First-principles data

When the recoil ejection of NH2 from the surface of amorphous Si2N2O with 1.7 NH2, 3.4 OH and 3.4 NH per nm² (kick along the outward normal to the group NH2 as a whole, which has 1 N-Si bond to the surface and whose N lies 0.66 Å below the highest atom, 1.18 nm² cell at 0 K, one trajectory after a recoil of 5.7 eV) is calculated with r2SCAN molecular dynamics (remark: a learned potential made the glass), the atomic-sphere magnetic moment of the NH2 group at t = 6.81 fs is 0.00 μB, the atomic-sphere magnetic moment of the NH2 group at t = 15.41 fs is 0.00 μB, the atomic-sphere magnetic moment of the NH2 group at t = 28.91 fs is 0.46 μB and the atomic-sphere magnetic moment of the NH2 group at t = 49.91 fs is 0.57 μB.